Crystal, Symmetry, Functional, Result
CuMnS2, P-4m2, r²SCAN, mean Bader charge on copper atoms 0.63 e; mean Bader charge on manganese atoms 1.25 e; mean Bader charge on sulfur atoms -0.94 e
AuO, C2/m, r2SCAN+rVV10, nearest-neighbour bond length d(Au–O) 2.02 Å